First-principles data

Q: What does HSE06 give for a Ge vacancy near the interface of GeO2 on Ge(001) (2.1 Å into the Ge from interface 1, at a site bonded to 4 Ge) (remark: one site in one model; a metastable level; includes a wider rearrangement of the stack; its rebonding leaves an atom further out short of a bond; not converged with the cell's size; this method missed its lab check)?
A: The -3/-4 CTL with respect to the VBM of Ge is 0.65 eV, the thermodynamic transition level (-3/-4), energy below the conduction band minimum of Ge is 0.02 eV, the Fermi level above the amorphous GeO2 VBM at which charge states -3 and -4 have equal formation energy is 4.19 eV and the CTL (-3/-4) depth below the a-GeO2 CBM is 0.99 eV.